Computed values

| formula | symmetry | system | theory | remark | result |
|---|---|---|---|---|---|
| Mo5Al | Cmmm | - | DFT (r2SCAN) | - | DOS within ~0.2 eV of E_F 0.905 states/eV per atom |
| orthorhombic In3AlN3Sb | Pmm2 | - | SCAN | - | DOS within ~0.2 eV of E_F 0.124 states/eV per atom |
| trigonal VSn2S2Se4 | P3m1 | on the lattice of TaSn2S2Se4 | rVV10 | - | DOS within ~0.2 eV of E_F 0.492 states/eV per atom; spin polarisation near the Fermi level 73.12 %; maximum site-projected spin moment 1.343 μB |
| C15 NbCr2 | Fd-3m | -0.8% uniaxial strain along [001] | DFT-PBEsol | - | DOS within ~0.2 eV of E_F 1.159 states/eV per atom; energy difference ΔE with respect to the unstrained lattice 0.425 meV atom⁻¹; uniaxial stress (tension positive) -1.254 GPa |
| tetragonal Pt2Al3 | I4/mmm | - | HSEsol | - | DOS within ~0.2 eV of E_F 0.187 states/eV per atom |
| Y2CdCu | P4/mmm | - | DFT (r2SCAN) | - | DOS within ~0.2 eV of E_F 0.683 states/eV per atom; ⟨v_F⟩ 3.744 10⁵ m/s; intraband plasma frequency ω_p (isotropic average) 3.976 eV; ω_p (basal plane) 3.808 eV; free-carrier plasma energy in the c direction 4.294 eV; ρ × λ (directional average) 15.00 10⁻¹⁶ Ω m² |
| MoSi | Pm-3m | - | LAK | - | DOS within ~0.2 eV of E_F 1.114 states/eV per atom; ⟨v_F⟩ 4.641 10⁵ m/s |
| orthorhombic MgScZnGa | Pmmm | - | SCAN+rVV10 | - | DOS within ~0.2 eV of E_F 0.341 states/eV per atom; ⟨v_F⟩ 7.094 10⁵ m/s |
| 3R-NbS2 | R3m | +1.5% shear strain between [11-20] and [0001] | rVV10 | - | DOS within ~0.2 eV of E_F 0.994 states/eV per atom; ⟨v_F⟩ 2.068 10⁵ m/s; energy difference ΔE with respect to the unstrained lattice 0.125 meV atom⁻¹; tangential stress 0.134 GPa |
| trigonal AgInSe2 | P3m1 | - | PBEsol+D3 | - | DOS within ~0.2 eV of E_F 0.187 states/eV per atom; ⟨v_F⟩ 2.632 10⁵ m/s |
| TiRhCuGa | F-43m | on the lattice of TiRhCuSn | DFT-PBEsol | - | DOS within ~0.2 eV of E_F 0.864 states/eV per atom; ⟨v_F⟩ 2.699 10⁵ m/s; maximum site-projected spin moment 0.000 μB |
| rhombohedral In4NAs3 | R3m | - | TM | - | DOS within ~0.2 eV of E_F 0.099 states/eV per atom |
| cubic Ti3Cu | Fm-3m | - | LAK | doubtful: the cells may be in different spin or electronic states, so their differences needn't come from the stated change | DOS within ~0.2 eV of E_F 0.399 states/eV per atom; ⟨v_F⟩ 2.135 10⁵ m/s |
| monoclinic Zr2SSe2Te | Cm | - | DFT (LDA) | - | DOS within ~0.2 eV of E_F 0.109 states/eV per atom |
| tetragonal Mg2PtAg | P4/mmm | - | DFT-PBEsol | - | DOS within ~0.2 eV of E_F 0.333 states/eV per atom; ⟨v_F⟩ 8.138 10⁵ m/s; Hill shear modulus 31.84 GPa; aggregate Young's modulus Y (VRH) 85.76 GPa; single-crystal elastic constant C11 121.2 GPa; single-crystal elastic constant C12 75.13 GPa |
| tetragonal Hf2Ge | I4/mcm | - | TASK | - | DOS within ~0.2 eV of E_F 0.276 states/eV per atom |
| monoclinic Al3BN2Sb2 | Cm | - | HSE03 | - | DOS within ~0.2 eV of E_F 0.193 states/eV per atom |
| rhombohedral Sr2PtAl | R3m | +2% uniaxial strain along [11-20] | hybrid DFT (HSE06) | - | DOS within ~0.2 eV of E_F 0.664 states/eV per atom; ⟨v_F⟩ 5.242 10⁵ m/s; uniaxial stress (tension positive) 0.714 GPa |
| rhombohedral Cd5SSe2Te2 | R3m | - | DFT (LDA) | - | DOS within ~0.2 eV of E_F 0.217 states/eV per atom |
| rhombohedral Ti2W5 | R-3m | - | DFT (r2SCAN) | - | DOS within ~0.2 eV of E_F 0.859 states/eV per atom |
| tetragonal TaW2Mo2 | I4/mmm | - | hybrid DFT (HSE06) | - | DOS within ~0.2 eV of E_F 0.250 states/eV per atom |
| monoclinic VTiWSi6 | P2 | on the lattice of ZrTiWSi6 | optB88-vdW | - | DOS within ~0.2 eV of E_F 0.423 states/eV per atom |
| hexagonal MgTi4SnC2 | P-6m2 | - | DFT (r2SCAN) | - | DOS within ~0.2 eV of E_F 0.427 states/eV per atom |
| rhombohedral SnGe4 | R3m | -0.8% uniaxial strain along [0001] | DFT (r2SCAN) | - | DOS within ~0.2 eV of E_F 0.029 states/eV per atom; energy difference ΔE with respect to the unstrained lattice 0.654 meV atom⁻¹; uniaxial stress (tension positive) -1.041 GPa |
| Cd4SnTe5 | Immm | on the lattice of Pb4SnTe5 | DFT (r2SCAN) | - | DOS within ~0.2 eV of E_F 0.185 states/eV per atom |
| trigonal ScAu2AgGa2 | P-3m1 | on the lattice of YAu2AgGa2 | DFT-PBEsol | - | DOS within ~0.2 eV of E_F 0.496 states/eV per atom; intraband plasma frequency ω_p (isotropic average) 5.572 eV; ω_p (basal plane) 5.525 eV; free-carrier plasma energy in the c direction 5.665 eV; ρ × λ (directional average) 11.01 10⁻¹⁶ Ω m²; ab-plane ρ × λ 10.89 10⁻¹⁶ Ω m² |
| tetragonal RuAl | P4/mmm | - | hybrid DFT (HSE06) | - | DOS within ~0.2 eV of E_F 0.627 states/eV per atom; ⟨v_F⟩ 6.614 10⁵ m/s |
| cubic MgRuTe | F-43m | - | DFT (r2SCAN) | - | DOS within ~0.2 eV of E_F 0.950 states/eV per atom; ⟨v_F⟩ 4.369 10⁵ m/s; intraband plasma frequency ω_p (isotropic average) 5.459 eV; ρ × λ (directional average) 8.708 10⁻¹⁶ Ω m² |
| hexagonal Sc4AlGaN2 | P-6m2 | on the lattice of Sc4InGaN2 | DFT (r2SCAN) | - | DOS within ~0.2 eV of E_F 0.533 states/eV per atom |
| tetragonal AuCu3Li4 | P4/mmm | - | SG4 | - | DOS within ~0.2 eV of E_F 0.286 states/eV per atom |
| ZrIr2Ga | P4/mmm | - | vdW-DF2 | - | DOS within ~0.2 eV of E_F 0.390 states/eV per atom |
| rhombohedral HgMn3S2Te2 | R3m | - | optB88-vdW | not the ground state | DOS within ~0.2 eV of E_F 0.438 states/eV per atom; spin polarisation near the Fermi level -70.49 %; maximum site-projected spin moment 4.360 μB |